Simulation summary

The Cr_i defect in wurtzite aluminum nitride was studied in DD-RSH-CAM, where its distance from the Cr atom to its nearest neighbour, N (charge +3) equals 1.94 Å, its distance from the Cr atom to its nearest neighbour, N (charge +2) equals 2.03 Å, its distance from the Cr atom to its nearest neighbour, N (charge +1) equals 2.11 Å, its distance from the Cr atom to its nearest neighbour, N (charge 0) equals 2.14 Å and its distance from the Cr atom to its nearest neighbour, N (charge -2) equals 1.95 Å.
Within r2SCAN meta-GGA, interstitial Cr in wurtzite InN (P63mc) is found to have a distance from the Cr atom to its nearest neighbour, N (charge +3) of 1.90 Å.
The Cr_Al defect in ScAl7N8 (Cm, #8) (ordered compound, not a random alloy, Wyckoff site 2a, 4 × N at d_avg = 1.91 Å) was studied in DD-RSH-CAM, where its distance from the Cr atom to its nearest neighbour, N (charge -1) equals 2.10 Å, its displacement of the Cr atom from the lattice site (charge -1) equals 0.07 Å, its distance from the Cr atom to its nearest neighbour, N (charge -2) equals 2.16 Å and its displacement of the Cr atom from the lattice site (charge -2) equals 0.11 Å.
Interstitial Cr in GaAl7N8 (Cm) (an ordered alloy) was studied in r2SCAN meta-GGA (remark: this charge state isn't settled), where its distance from the Cr atom to its nearest neighbour, N (charge 0) equals 1.96 Å.
Within DD-RSH-CAM, Cr on Al's site in YAl3N4 (Cm) (an ordered alloy, on the 2a site with 4 N neighbours at a mean 1.95 Å) is found to have a distance from the Cr atom to its nearest neighbour, N (charge -1) of 2.04 Å and a displacement of the Cr atom from the lattice site (charge -1) of 0.10 Å.
Within r2SCAN meta-GGA, the Cr_i defect in tantalum(V) nitride (Cmcm, #63) is found to have a distance from the Cr atom to its nearest neighbour, N (charge +6) of 1.70 Å, a distance from the Cr atom to its nearest neighbour, N (charge +4) of 2.00 Å, a distance from the Cr atom to its nearest neighbour, N (charge +3) of 2.04 Å, a distance from the Cr atom to its nearest neighbour, N (charge +2) of 2.14 Å and a distance from the Cr atom to its nearest neighbour, N (charge +1) of 2.06 Å.
Cr on Ga's site in wurtzite GaN (P63mc) was studied in r2SCAN meta-GGA, where its distance from the Cr atom to its nearest neighbour, N (charge 0) equals 1.95 Å and its displacement of the Cr atom from the lattice site (charge 0) equals 0.06 Å.
The Cr_i defect in hexagonal boron nitride was studied in HSE06 hybrid DFT, where its distance from the Cr atom to its nearest neighbour, N (charge +2) equals 2.20 Å, its distance from the Cr atom to its nearest neighbour, N (charge +1) equals 2.18 Å, its distance from the Cr atom to its nearest neighbour, N (charge 0) equals 2.20 Å and its distance from the Cr atom to its nearest neighbour, B (charge -1) equals 2.15 Å.